With r2SCAN molecular dynamics, we obtain for one impact of a neutral 50 eV Ne atom on bare monoclinic HfO2(-111) (incident along the normal, aimed at a point 0.1 Å from the highest Hf atom, on a line that passes 1.69 Å from O at the top and 0.10 Å from Hf 0.9 Å below the top, slab at 0 K, depths below the host's highest atom, negative above it) (remark: the pseudopotentials make the closest collision's repulsion too high; one trajectory, not a mean) a slab kinetic energy at 0.6 fs of 0.00 eV, a slab kinetic energy at 3.6 fs of 0.00 eV, a slab kinetic energy at 6.5 fs of 0.00 eV, a slab kinetic energy at 9.5 fs of 0.01 eV, a slab kinetic energy at 12.7 fs of 0.40 eV and a slab kinetic energy at 14.7 fs of 4.69 eV.
With r2SCAN+rVV10, we obtain for atomic Cl on rutile SnO$_{2}$(110) with no coadsorbates (coverage 0.78 per nm²) (remark: not checked against measurements; depends on the slab's thickness) an E$_{slab}$+ads − E$_{slab}$ − E$_{ads}$,free of -1.72 eV and a binding energy relative to ½ Cl$_{2}$ (negative = more stable than ½ Cl$_{2}$) of -0.41 eV.
With dielectric-dependent range-separated hybrid r2SCAN, we obtain for Se_Sn in free-standing monolayer 1T-SnSe$_{2}$ (remark: such values missed their lab check) a (0/1−) level relative to the valence band maximum of 2.41 eV, a (0/1−) level's depth below the conduction band minimum of -0.05 eV and a CTL (0/-1) w.r.t. vacuum of -4.64 eV.
Calculations on the oxygen monovacancy (V_O) in monoclinic Ga$_{2}$O$_{3}$ (threefold (two tetrahedral Ga neighbors) O site, charge +2, no free-carrier scattering, 1e20 defects/cm³, axes b < c < a) with HSE06 (partly with r2SCAN force constants) + T-matrix and Boltzmann transport (remark: the same calculation in r2SCAN missed its lab check on dopants that give free carriers; the defect's scattering is probably a little low; a lower structure may have been missed; this charge state may not be the stable one) yield a lattice contribution to the thermal conductivity parallel to a at 300 K of 9.68 W/m-K, a lattice thermal conductivity along the b axis at 300 K of 14.3 W/m-K and a phonon thermal conductivity normal to the (001) plane at 300 K of 12.7 W/m-K.
With rev-vdW-DF2, we obtain for the elementary step AlHI$_{2}$* → AlI$_{2}$* + H* at the Al/Sc-terminated (111) surface of Al$_{3}$Sc a d$_{TS}$(Al-H), breaking bond of 2.10 Å, a magnitude of the TS imaginary frequency with the slab atoms held fixed of 411 1/cm, a q$_{Bader}$(ads) at the TS of -1.25 e and a ZPE(TS) − ZPE(reactant state) of -0.07 eV.
Calculations on the gas-phase dissociation Mo(NtBu)(OH)⁺ → Mo(NtBu)⁺ + OH with ωB97M-V//ωB97X-D3(BJ) (remark: not checked against measurements) yield an E$_{diss}$ at 0 K of 4.03 eV.
With r2SCAN meta-GGA, we obtain for an interstitial B atom in CTa (Fm-3m) (most stable site, B next to 3 C and 1 Ta) a smallest ħω of the three localized B modes in a rigid host lattice of 84 meV, an intermediate ħω of the three localized B modes in a rigid host lattice of 84 meV and a highest of the three localised-mode energies of boron (frozen host) of 96 meV.
Calculations on tricarbonyl(trimethylenemethane)ruthenium adsorbed on a full inhibitor layer of ethanol (bound by EtOH → C2H5O* + ½ H2; 5.4 per nm²), less one molecule per cell, on clean (0001) facet of Co (1.47 nm² cell, gas at 10 Pa) with transition-state theory on r2SCAN+rVV10 (remark: not checked against measurements; the reference layer relaxed to a lower form; with estimated vibrations) yield a log10 θ$_{mol}$,eq (fractional, non-reactive) at 250 °C of -9.5.
With harmonic transition-state theory on optB88-vdW//rev-vdW-DF2, we obtain for the reaction Co(tmeda)* → Co* + tmeda* on Al/Co-terminated CoAl(110) (tmeda: tetramethylethylenediamine) (remark: the same calculation in rev-vdW-DF2 missed its lab check on barriers; the program warned about an electronic state; no saddle was found on the path) a log10 of the forward rate constant in s⁻¹ at 200 °C of -1.7, a log10 of the forward rate constant in s⁻¹ at 300 °C of 1.1, a log10 of the forward rate constant in s⁻¹ at 400 °C of 3.0 and a base-10 logarithm of the per-site reverse rate constant in s⁻¹ at 300 °C and unit coverages of 8.5.
With rev-vdW-DF2, we obtain for the reaction TiBr4(g) + 7/2 [AlH(CH3)2]2(g) → TiAl2(s) + 4 Al(CH3)2Br(g) + AlH2(CH3)(g) + 5 CH4(g) (remark: this method missed its lab check, putting depositions too far uphill) a reaction energy (electronic) of -1.35 eV, a free energy of reaction, ΔG$_{r}$, at 200 °C and a partial pressure of 1 bar for each gas of -4.69 eV, a free energy of reaction, ΔG$_{r}$, at 300 °C and a partial pressure of 1 bar for each gas of -5.41 eV and a free energy of reaction, ΔG$_{r}$, at 400 °C and a partial pressure of 1 bar for each gas of -6.11 eV.
Calculations on the gas-phase dissociative ionization e⁻ + Zn(iBu) → Zn⁺ + iBu + 2 e⁻ with CCSD(T)//ωB97X-D3(BJ) (remark: not checked against measurements) yield a minimum energy thermochemically required for the reaction at 0 K of 10.03 eV.
With HSE06 on r2SCAN geometries, we obtain for a Ga atom (bonded to 4 O; 2.93 Å from the defect) at an O vacancy holding two H (charge 0; as two H on metals; the missing O was bonded to 1 In and 2 Ga; nearest metals Ga at 2.1 Å, Ga at 2.4 Å, In at 2.5 Å, Ga at 2.9 Å and Ga at 3.3 Å) in non-crystalline In–Ga–Zn oxide with [In]:[Ga]:[Zn] = 1:4:1 (remark: such values missed their lab check; a learned potential made the glass) a ⁷¹Ga quadrupole coupling constant (C_Q) of -11.8 MHz.
Calculations on the reaction Mo(NtBu)2(NMe2)* + H2 → MoH(NtBu)(NHtBu)(NMe2)* on amorphous Si3N4 with 4.3 NH2 and 4.3 NH per nm², carrying the product of N-H* + Mo(NtBu)2(NMe2)2 → N-Mo(NtBu)2(NMe2)* + HNMe2 (2.33 nm² cell) with r2SCAN+rVV10 (remark: one patch of a glass that a learned potential made; the slab has a lower form) yield a H–N separation at the saddle point for the bond that forms of 1.31 Å, a Mo–H separation at the saddle point for the bond that forms of 2.07 Å, an interatomic H–H distance at the TS for a bond that breaks of 1.07 Å and a lower limit on the imaginary-mode wavenumber at the TS of 1403 1/cm.
With r2SCAN+rVV10 with HSE06 band edges, we obtain for an interstitial Cl atom in 2H-S$_{2}$W (with the pure elements as reservoirs) (remark: a lower state may be missing; not converged with the cell's size; not checked against measurements) a formation energy with the Fermi level at midgap of 2.53 eV and a lowest-formation-energy charge state at midgap of -1 e.
Calculations on a shorted capacitor of tetragonal (P4mm) BaTiO3 (001) between TiC(001) electrodes (16 cation planes thick, ending in TiO2 below and BaO above, rock-salt TiC strained to fit the film, abrupt single-domain model, polarized toward the top interface) with r2SCAN+rVV10 (remark: the same calculation in HSE06 missed its lab check; the electrode is strained by up to 8.2%) yield a Φ$_{n}$ (P pointing away from the interface) of 0.71 eV, an electron barrier height for polarization directed toward the interface of 0.36 eV, a hole Schottky barrier height with polarization pointing away from the interface of 1.51 eV and a hole barrier height for polarization directed toward the interface of 1.86 eV.
With LAK on r2SCAN geometries, we obtain for a Zn atom (bonded to 4 O at 1.85 to 2.04 Å) in non-crystalline In–Ga–Zn oxide with [In]:[Ga]:[Zn] = 1:3:2 (defect-free, quenched sample 4) (remark: such values missed their lab check; a learned potential made the glass; the sign means little, as η is near 1) a ⁶⁷Zn quadrupole coupling constant (C_Q) of -29.1 MHz.
With r2SCAN+rVV10, we obtain for bis(ethylcyclopentadienyl)ruthenium adsorbed on a full inhibitor layer of 1-octanethiol (bound by OctSH → C8H17S* + ½ H2; 6.1 per nm²) on clean (111) facet of Cu (1.48 nm² cell) (remark: not checked against measurements) an energy of molecular adsorption, with negative values meaning bound of -0.45 eV.
With transition-state theory on HSE06-D3(BJ)//r2SCAN+rVV10, we obtain for the reaction O-[C3H9Si]* + Hf(NMe2)4 → O-Hf(NMe2)3* + [C3H9Si]NMe2 (Hf(NMe2)4 = tetrakis(dimethylamido)hafnium) at a full inhibitor layer of (dimethylamino)trimethylsilane (bound by SiMe3(NMe2) + H* → SiC3H9* + C2H7N; 3.9 per nm²) on amorphous Ta$_{2}$O$_{5}$ surface bearing 4.7 OH groups per nm² (1.27 nm² cell, gas at 10 Pa) (remark: not checked against measurements; from a constrained structure, not a true saddle; one patch of a glass that a learned potential made; the final products' energy is unknown; the slab has a lower form; with estimated vibrations) a log10(r$_{net}$ / s⁻¹) per site at 150 °C, competing reactions neglected of -40.6, a log10(r$_{net}$ / s⁻¹) per site at 250 °C, competing reactions neglected of -34.1 and a log10(r$_{net}$ / s⁻¹) per site at 350 °C, competing reactions neglected of -29.7.
With ωB97M-V/SMD//B3LYP-D4 with no outer waters and a literature proton hydration energy, we obtain for the aqueous half-reaction [RuO2F(OH)(H2O)] + H2O + 2 e⁻ ⇌ [RuF(OH)5]²⁻ (remark: this method missed its lab check; the method's mean absolute error on like measurements is 0.49 V; a species may have a lower form) a standard reduction potential vs. SHE of 0.94 V.
With HSE06 + transition-state theory with r2SCAN prefactors, we obtain for an O vacancy holding two H in amorphous In-Ga-Zn oxide (In:Ga:Zn = 2:3:1) (mean over sites) (remark: a learned potential made the glass; not checked against measurements; in r2SCAN it would probably ionise first at some sites) a log10(k/s⁻¹) of the lowest-barrier metal-to-metal H hop at 100 °C, q = 0 of -2.4, a log10(k/s⁻¹) of the lowest-barrier metal-to-metal H hop at 250 °C, q = 0 of 2.0 and a log10(k/s⁻¹) of the lowest-barrier metal-to-metal H hop at 400 °C, q = 0 of 4.4.
With rev-vdW-DF2, we obtain for the splitting of surface-bound C$_{6}$H$_{6}$ into surface-bound cyclo[CCHCHCHCHCH] and one H adatom on the (321) face of molybdenum (remark: not checked against measurements) a reaction energy E$_{rxn}$, non-interacting separate adsorbates of -0.19 eV.
With r2SCAN + Boltzmann transport, we obtain for melt-quenched SiC thin film on bcc Mo(211) (layer of 44 atoms per nm², mean of 2 samples, 146 Å² surface cell) (remark: this method missed its lab check; a learned potential made the layer) a complement of the specularity parameter, 1 - p (0 for specular scattering) of 0.729, a ⟨Δρ·d⟩ per surface, average over current directions, thick film of 8.36 μΩ cm nm, a thickness-normalized surface resistivity contribution, Δρ·t per surface, thick film, [1-1-1] current direction of 7.18 μΩ cm nm and a thickness-normalized surface resistivity contribution, Δρ·t per surface, thick film, [01-1] current direction of 9.54 μΩ cm nm.
Calculations on O-deficient site (V_O) with added H close to the a-HfO$_{2}$/a-In$_{3}$GaZn$_{2}$O$_{8}$ interface (6.4 Å into the amorphous In3GaZn2O8 from interface 1) with HISS (remark: one site in one model; the glass itself may hold the carrier; the passivant doesn't stay bonded at the defect; a nearby site is lower; a lower state of another sort isn't counted; the same calculation in HSE06 missed its lab check) yield an ε(+3/+1) − E$_{VBM}$, a-In$_{3}$GaZn$_{2}$O$_{8}$ of 3.16 eV.
Calculations on the gas-phase addition WOCl4 + N2H4 → W(NH2NH)(OH)Cl4 with transition-state theory with Eckart tunneling on PBE0-D3(BJ)//ωB97X-D3(BJ) (remark: not checked against measurements; may be far slower at low pressure) yield a log10 k$_{HPL}$ at 100 °C (k in cm³/molecule/s) of -19.5, a log10 k$_{HPL}$ at 200 °C (k in cm³/molecule/s) of -18.7, a log10 k$_{HPL}$ at 300 °C (k in cm³/molecule/s) of -18.1 and a log10 k$_{HPL}$ at 400 °C (k in cm³/molecule/s) of -17.6.
With rev-vdW-DF2 on r2SCAN+rVV10 geometries, we obtain for the reaction Si-O + HF → Si-F + H-O of one molecule with one Si-O bond in a-SiO_x with x = 1.75 (simulation cell: Si$_{40}$O$_{70}$) (at one 1.62 Å bond picked as typical, with the attacked Si bonded to 4 O, and the leaving O to 2 Si at an angle of 125° to the bond) (remark: the same calculation in r2SCAN+rVV10 missed its lab check on reaction energies; the glass is a bond-switching model; the attacked bond doesn't fully break) a ΔE$_{r}$ with respect to the isolated gas molecule and the empty glass host (exothermic if < 0) of 0.51 eV.
With rev-vdW-DF2, we obtain for CHCHCHC adsorbed on Pt(111) a shortest C–Pt bond length between adsorbate and surface of 1.97 Å, a longest carbon-carbon bond length in the adsorbate of 1.45 Å and a longest C-H bond length in the adsorbate of 1.10 Å.
With r2SCAN+rVV10, we obtain for a gain peak (mostly the symmetric B-H stretch of BH2 bonded to Si) in the infrared difference spectrum (after less before, reacting groups only, field normal to the surface, 20 cm-1 line width) of the step BH3(g) → BH2* + H* (at an adatom and the nearest rest atom (bare Si and bare Si)) on clean Si(111)-2×2 with adatoms (1.5 nm² cell) (remark: not checked against measurements; this method's intensities are noisy on Si and Ge, and weak ones by twofold or more; the product may have lower forms) a gain in integrated IR intensity per cell, taken as that of one line of matching height of 17 km/mol.
Calculations on the recoil ejection of H from the surface of Si$_{0.5}$Ge$_{0.5}$(100)(2×1) with one H at each end of every dimer, after taking up 0.8 × 10¹⁴ HF/cm² (kick along the outward normal to the H atom, which has 1 H-Ge bond to the surface and is outermost, 1.22 nm² cell at 0 K) with RPBE on r2SCAN geometries (remark: not checked against measurements) yield an energy required to fully detach neutral H without re-optimisation of any atomic positions of 2.95 eV.
With ωB97M-V//r2SCAN+rVV10, we obtain for the reaction O-H* + (O)2SiH(NMe2)* → (O)3SiH* + HNMe2 (later ligand exchange; following O-H* + SiH(NMe2)3 → O-SiH(NMe2)2* + HNMe2 and then O-H* + O-SiH(NMe2)2* → (O)2SiH(NMe2)* + HNMe2; the grafted Si is bonded to two O of the surface) on amorphous SiO2 with 4.1 OH per nm² (1.45 nm² cell) (remark: not checked against measurements; may be largely strain; one patch of a glass that a learned potential made) a ΔE to the non-interacting products (reaction energy) of 1.77 eV, a reaction energy to the adsorbed products, before desorption of 0.19 eV and an energy of desorption of the gaseous product of 1.58 eV.
Calculations on an α-In2Se3-type monolayer of In2S3 (uniform polarization reversal at fixed lattice, starting with the fourfold metal below and sixfold above, s is the path length over all atoms) with r2SCAN+rVV10 (remark: not checked against measurements) yield an energy relative to the start at s = 0.39 Å of 6.7 meV per 5-atom cell, an energy relative to the start at s = 0.83 Å of 20.3 meV per 5-atom cell, an energy relative to the start at s = 1.35 Å of 22.4 meV per 5-atom cell, an energy relative to the start at s = 1.73 Å of 5.6 meV per 5-atom cell, an energy relative to the start at s = 2.15 Å of -20.3 meV per 5-atom cell and an energy relative to the start at s = 2.63 Å of -24.8 meV per 5-atom cell.
With r2SCAN+rVV10, we obtain for a surface Si atom (bonded to 4 Ni and Si, and to N of the adsorbate; 0.1 Å above the adsorbate-free surface's top heavy atom) beside intact adsorbed SiH(NMe2)3 on bare NiSi(010), in the setting Pnma, whose b is the shortest axis (coverage 0.89 per nm²) (remark: the thin slab distorts; the surface is metastable, as it has a lower form; at best metastable, as a reacted form is lower) a min. Si-Ni bond distance of 2.28 Å, a longest Si–Ni bond length of 2.43 Å, a d(Si–Si) of 2.50 Å and a surface–adsorbate Si–N bond length of 1.92 Å.
Calculations on the Si$_{2}$H$_{6}$* → SiH$_{3}$SiH$_{2}$* + H* step on the Si-terminated IrSi(011) slab (axes b < a < c) with rev-vdW-DF2 (remark: this method missed its lab check; it probably has a faster way to split) yield a reaction barrier measured from the adsorbed reactant of 0.24 eV and an apparent activation energy relative to the gas-phase reactant of -0.21 eV.